DFT results

Calculations on an O atom (bonded to 1 In, 1 Ga and 1 Zn; 3.48 Å from the defect) at interstitial H (charge -1; as a hydroxyl; nearest metals Zn at 2.5 Å, Zn at 2.5 Å, Zn at 3.2 Å, Ga at 3.6 Å and In at 3.6 Å) in reduced-density amorphous InGaZnO₄ (ρ = 4.75 g cm⁻³) with r²SCAN (remark: such values missed their lab check; a learned potential made the glass; metals trap two of the electrons, and in HSE06 such forms are almost never as stable as charge +1) yield a nuclear quadrupole coupling constant C_Q of ¹⁷O of 4.69 MHz and a quadrupolar asymmetry parameter ηQ of 0.81.